At the r²SCAN with HSE06 band edges level, the point defect F_N in Al3N4Y [Cm, #8] (an ordered alloy, on the 2a site with 4 Al neighbours at a mean 2.02 Å, with the pure elements as reservoirs) (remark: not checked against measurements) shows an E_form (EF at midgap) of -2.90 eV and an energetically most favorable charge state, Fermi level halfway between VBM and CBM of 2 e.

At the optB88-vdW on rev-vdW-DF2 geometries level, an ordered monolayer of the amine C4H11N (R-NH2 → RNH2*, R = butyl) on clean ruthenium (0001) surface (3.97 molecules per nm², 1 per cell) (remark: not checked against measurements) shows a monolayer formation energy per molecule from the uncoated substrate and the vapor (negative values favorable) of -1.47 eV.

At the PBEsol level, the band of the rock of CH3 bonded to Si (mixed with the antisymmetric Si-C stretch of CH3 bonded to Si; the 2nd highest in wavenumber of 3 such; 2 modes per cell) at the reacting site after the step O-H* + SiMe3(NMe2) → O-SiMe3* + HNMe2 on In2O3(111) (bixbyite, hydroxylated, 3.4 bridging OH/nm²) (1.8 nm² cell) (remark: such values missed their lab check in r2SCAN+rVV10; the product may have lower forms) shows a mean harmonic wavenumber weighted by IR intensity of 723 cm^-1.

According to HSE06 (partly with r²SCAN force constants) + T-matrix and Boltzmann transport, Hf on Ga's site in zinc-blende GaP [F-43m] (charge +1, no free-carrier scattering, 1e20 defects/cm³, 300 K, relaxation-time approximation) (remark: the same calculation in r2SCAN missed its lab check on dopants that give free carriers; the defect's scattering is probably a little low; from a small supercell, whose images affect the defect strongly) has a frequency below which phonons carry 50% of the heat of 1.3 THz and a MFP below which phonons contribute 50% of the lattice thermal conductivity of 440 nm.

According to a mean-field microkinetic model on r²SCAN+rVV10//rev-vdW-DF2 (worse than guessing on published processes), thermal ALD of Rh on Rh(111) from [RhCl(CO)2]2, then H2O2 (doses: 10 Pa for 2 s then 100 Pa for 10 s, with 5 s purges) (remark: this model missed its lab check; the model has no sink for the precursor's carbon, so any that stays limits growth; the slab's lower magnetic state isn't used; unlimited, CVD-like growth from an endless supply of gas) has a net growth per cycle (GPC) of Rh at 400 °C of 23 atoms/nm².

According to LC-ωPBE-D3(BJ)/SMD//B3LYP-D4 with no outer waters, the conversion of [CrO2(OH)2] to [CrO2(H3SiO4)(OH)] in water with uptake of H4SiO4 and release of H2O (ligand, in any protonation state: silicate) (remark: not checked against measurements, and ωB97M-V/SMD's mean absolute error on binding constants is 8.1 log units) has a log K at 25 °C of -0.7.

At the optB88-vdW//rev-vdW-DF2 level, vanadium dioxide(R) (remark: not checked against measurements; has imaginary modes; open d shells are described poorly without a U) shows an enthalpy of formation at 298 K from solid V and O2 gas at 1 bar (harmonic approximation) of -2.606 eV atom⁻¹.

According to HSE06 ΔSCF on r²SCAN geometries, an O atom (of a hydroxyl; neighbours Ga at 1.88 Å (which has 4 O), Zn at 2.09 Å (5 O), Zn at 2.25 Å (5 O); H at 0.974 Å; 0.97 Å from the defect) at interstitial H (charge +1; as a hydroxyl; nearest metals Ga at 2.4 Å, Zn at 2.5 Å, Zn at 2.7 Å, Zn at 2.8 Å and Ga at 3.0 Å) in amorphous InGaZnO4 (a-InGaZnO4) (remark: a learned potential made the glass; without the cell's charged background, about 0.2 eV higher per unit of positive charge) has an O 1s core-level binding energy shift relative to the O average in the defect-free film of 1.93 eV.

At the r2SCAN level, the nitrogen-on-oxygen substitutional defect in Ga2O3 (amorphous) (at an O site originally bonded to Ga at 1.79 Å, Ga at 1.86 Å, Ga at 1.98 Å) (remark: a learned potential made the glass; not checked against measurements, and a related check on crystals missed; one site in one model) shows an energy change on filling the oxygen vacancy from ½N2 (charge 0 before and -1 after, Fermi level at the conduction band edge, negative if favourable) of 0.04 eV and an energy change on filling the oxygen vacancy from ½N2 (charge +2 before and -1 after, Fermi level at the conduction band edge, negative if favourable) of -2.22 eV.

According to RPBE on r²SCAN geometries, Mo migration by the vacancy mechanism in Os [P63/mmc] (on Os's site, paired with a vacancy of Os) (remark: not checked against measurements) has a barrier to migration parallel to the (001) plane of 2.98 eV, an upper bound on the migration barrier for three-dimensional diffusion of 3.13 eV and a solute–vacancy binding enthalpy at 0 K (positive when the pair is bound) of -0.01 eV.

According to r²SCAN-D4//ωB97X-D3(BJ), the DEA reaction of an isolated Cr(OH) molecule yielding Cr⁻ and neutral OH (remark: not checked against measurements) has a 0 K thermochemical threshold energy of 3.29 eV.

At the ωB97M-V/SMD//B3LYP-D4 level, the second intermediate in the aqueous cleavage of the Si-Si bond of SiH2(OH)-SiH(SiH3)2 (a cluster model of silicon) by HF2⁻ (3 further explicit waters, etchant at 1 mol/L, associative path; at this point: with the bond broken and a new group on the center) shows a partial charge on the central Si from IAO population analysis of 1.44 e, an intrinsic atomic orbital (IAO) charge of the departing silicon of -0.43 e and a Wiberg bond order of the new Si–F bond of 0.60.

At the HSE06 (relaxed in HSE06) level, an interstitial O2 molecule in 2:1:1 amorphous In-Ga-Zn oxide (ratio In:Ga:Zn) (at a site beside a void where it rests at charge 0 as a triplet O2 molecule, with O bonded to In at 2.54 Å, In at 2.57 Å, and O bonded to no metal) (remark: a learned potential made the glass; not checked against measurements, and a related check on crystals missed; one site in one model; includes a lasting rearrangement of the glass) shows an E_CBM - E(-2/0) of 0.86 eV and an E_CBM - E(-2/-1) of 0.74 eV.

According to r²SCAN+SOC, Ni4W [I4/m, #87] (r2SCAN structure) has a ballistic conductance per unit area across the (001) plane of 0.743 ×10¹⁵ S/m², a ballistic conductance per unit area across the (100) plane of 0.513 ×10¹⁵ S/m², a ballistic conductance per unit area across the (110) plane of 0.513 ×10¹⁵ S/m², a ballistic conductance per unit area across the (101) plane of 0.686 ×10¹⁵ S/m² and a ballistic conductance per unit area across the (111) plane of 0.660 ×10¹⁵ S/m².

At the PBEsol ΔSCF on r²SCAN geometries level, P on Si's site next to P on Si's site in β-Si3N4 [P63/m] (charge 0, atom: N with 1 P at 1.54 Å and 1 Si at 1.67 Å, 1.5 Å from the defect) (remark: such values missed their lab check) shows a N 1s binding energy shift with respect to the corresponding site in the pristine bulk of -1.14 eV and a N 1s BE shift referenced to the mean over N sites in the pristine host of -1.43 eV.

At the RPBE//rev-vdW-DF2 level, the net reaction Ta(CH3O)5(g) + 5AlI3(g) = Ta(s) + 5Al(CH3O)I2(g) + (5/2)I2(g) (remark: this method missed its lab check, putting depositions too far uphill) shows an E_elec(products) − E_elec(reactants) of 4.59 eV, a ΔG_rxn (200 °C, each gas at 1 bar) of 3.34 eV, a ΔG_rxn (300 °C, each gas at 1 bar) of 3.08 eV and a ΔG_rxn (400 °C, each gas at 1 bar) of 2.83 eV.

According to r²SCAN-D4//ωB97X-D3(BJ), gas-phase negative ion formation via e⁻ + CH2I → CH2⁻ + I (remark: not checked against measurements) has a 0 K thermochemical threshold energy of 2.24 eV.

According to transition-state theory on rev-vdW-DF2//r²SCAN+rVV10 (no better than guessing on published processes), the initial uptake of MoCl5 after the inhibitor pyridine (100 Pa; a full layer wherever it stays) on bare copper(111) versus amorphous SiO2, OH coverage 4.1 nm⁻² (precursor at 10 Pa) (remark: this method missed its lab check on sticking probabilities; first steps on ideal surfaces, not a film's selectivity; one patch of a glass that a learned potential made; the slab has a lower form; this approach missed its lab check on selectivity) has a log10 of the Cu(111)/SiO2 uptake rate ratio at 250 °C of 2.0, a log10 of the Cu(111)/SiO2 uptake rate ratio at 400 °C of 2.5 and a log10 of the Cu(111)/SiO2 uptake rate ratio at 550 °C of 1.9.

At the a collision-limit estimate on ωB97M-V//PBE0-D3(BJ) level, the gas-phase reaction AsMe2(iPr) → AsMe2 + iPr (remark: not checked against measurements) shows a log10 k∞ (s⁻¹), upper bound, 200 °C of -7.3, a log10 k∞ (s⁻¹), upper bound, 300 °C of -2.6 and a log10 k∞ (s⁻¹), upper bound, 400 °C of 0.8.

At the transition-state theory on HSE06-D3(BJ)//r²SCAN+rVV10 level, the reaction O-H* + Ru(EtCp)2 → O-Ru(EtCp)* + EtCpH (Ru(EtCp)2 = bis(ethylcyclopentadienyl)ruthenium) at a full inhibitor layer of 3-hexyne (bound by hexyne + H* → C6H11*; 3.0 per nm²) on hydroxylated m-ZrO2(-111) with 4.5 × 10¹⁴ bridging OH/cm² (1.33 nm² cell, gas at 10 Pa) (remark: not checked against measurements; from a constrained structure, not a true saddle; with estimated vibrations) shows an Arrhenius activation energy at 250 °C, relative to the adsorbed state of 5.81 eV, a log10 of the rate constant from the adsorbed state in s⁻¹ at 250 °C of -43.5 and a log10 of the reaction probability at 250 °C of -56.2.

According to PBEsol, wurtzite GaN co-doped with Zn (8.33% of cation sites) and Zr (8.33% of cation sites) (stress-free, one quasi-random Ga40Zn4Zr4N48 cell) (remark: not checked against measurements) has a stiffened longitudinal acoustic velocity along c of 7.37 km/s.

According to PBE0-D3(BJ)/SMD//B3LYP-D4, the aqueous HCl + Hf(OH)3(NHHf(OH)3) reaction that gives Hf(OH)3(NH2) + HfCl(OH)3 (undissociated molecules at 1 mol/L in pure water, no explicit solvent) (remark: checked against only a few measurements) has a Gibbs free energy of reaction at 25 °C of -99.9 kJ/mol.

At the PBE0-D3(BJ)//ωB97X-D3(BJ) level, the gas-phase reaction H2O + Si(NH2)4 → NH3 + Si(OH)(NH2)3 (second reactant: a molecular model of an amino group; surface modeled: silicon nitride) (remark: not checked against measurements) shows a ΔrH(298 K) of -42.1 kJ/mol.

According to rev-vdW-DF2, the dissociation of adsorbed CH3CHCHC into adsorbed CH2CHCHC and H on the Al/Ir-terminated IrAl(110) surface has a TS C···H distance (bond cleavage) of 1.48 Å, an imaginary frequency of the transition state (magnitude, rigid slab) of 874 cm^-1, a q_Bader(ads) at the TS of -0.67 e and a ZPE correction to Ea,fwd of -0.19 eV.

According to harmonic transition-state theory on optB88-vdW//rev-vdW-DF2, Al(C2H5)2* → Al(C2H5)* + C2H5* on Al/Rh-terminated RhAl(110) (remark: the same calculation in rev-vdW-DF2 missed its lab check on barriers) has a decadic logarithm of the forward rate coefficient in s⁻¹ at 200 °C of 11.6, a decadic logarithm of the forward rate coefficient in s⁻¹ at 300 °C of 11.8, a decadic logarithm of the forward rate coefficient in s⁻¹ at 400 °C of 12.0 and a log10 kb (s⁻¹ per site, unit coverages) at 300 °C of 9.0.

According to r²SCAN+rVV10, the hydroxylated (0001) surface of wurtzite ZnO, bearing 5.6 bridging OH per nm², after uptake of 5.5 HCl per nm² (1.08 nm² cell) (remark: a rebuilt layer, which a real surface needn't reach; the polar slab has an unscreened field) has an average Bader charge on added H atoms coordinated to 1 O of 0.63 e and a d_H-O (avg.), added H bound to 1 O of 0.981 Å.

According to r2SCAN, the point defect Fe_Si in nickel monosilicide [Pnma, #62] (rich limits set by the pure elements or spontaneous vacancies, ignoring other compounds) (remark: not checked against measurements) has a solution energy of Fe under Ni-rich conditions, relative to bulk Fe of 0.60 eV and a solution energy of Fe under Si-rich conditions, relative to bulk Fe of 1.54 eV.

According to r²SCAN ΔSCF on HSE06 geometries, an O atom (bonded to 2 Si at 1.60 to 1.62 Å with an angle of 116°; 2.6 Å from the defect's centre; 4.1 Å into the amorphous Si2N2O from the interface) at a Si dangling bond (backed by two N and one O) with added OH (charge 0; 3.9 Å into the amorphous Si2N2O from the interface) in a stack of Si2N2O/Si(001) (remark: atoms' shifts narrowly missed their lab check; one small model of the interface) has a ΔBE(O 1s) vs. the interior mean of defect-free amorphous Si2N2O of 0.73 eV.

According to r2SCAN, substitutional N at the O site in a-InGaZnO with In:Ga:Zn = 10:1:1 (at an O site originally bonded to Ga at 1.86 Å, In at 2.18 Å, In at 2.24 Å, In at 2.28 Å) (remark: a learned potential made the glass; not checked against measurements, and a related check on crystals missed; one site in one model) has an energy change on filling the oxygen vacancy from ½N2 (charge 0 before and -1 after, Fermi level at the conduction band edge, negative if favourable) of 0.08 eV and an energy change on filling the oxygen vacancy from ½N2 (charge +2 before and -1 after, Fermi level at the conduction band edge, negative if favourable) of 0.74 eV.

According to HSE06, the Ti adatom on free-standing monolayer SnS (puckered) (remark: the defect holds the carrier little better than the perfect sheet does; the same atoms are lower as another defect; an unsure charge correction; such values missed their lab check) has an E(-2/-1) - E_VBM of 2.46 eV, an E_CBM - E(-2/-1) of -0.23 eV and a charge-state transition energy E(-1/-2) on the absolute vacuum scale of -2.75 eV.

At the r²SCAN molecular dynamics level, one impact of a neutral 4 eV Xe atom on pristine Pt(111) (incident at 45° from the normal, on a line that passes 1.63 Å from Pt at the top and 1.95 Å from Pt at the top, slab at 0 K, depths below the host's highest atom, negative above it) (remark: one trajectory, not a mean) shows a net potential-energy increase ΔEp after 1.3 fs of -0.05 eV, a net potential-energy increase ΔEp after 27.2 fs of -0.09 eV, a net potential-energy increase ΔEp after 53.7 fs of -0.13 eV, a net potential-energy increase ΔEp after 80.1 fs of -0.07 eV, a net potential-energy increase ΔEp after 107 fs of 0.27 eV and a net potential-energy increase ΔEp after 135.9 fs of 1.03 eV.

At the PBE0-D3(BJ)//ωB97X-D3(BJ) level, the process AgH(g) + e⁻ → Ag⁺(g) + H(g) + 2e⁻ (remark: not checked against measurements) shows a 0 K thermochemical threshold energy of 9.80 eV.